Compound & Symmetry & Theory & Result \\
\hline
Hf$_{2}$Ni$_{8}$AsP$_{3}$ & Amm2 & PBEsol & V/N 12.1 Å³/atom \\
InGaAsSb & Pmm2 & PET-MAD-S 1.6 (machine-learned potential) & ΔH$_{f}$ -0.28 eV per atom \\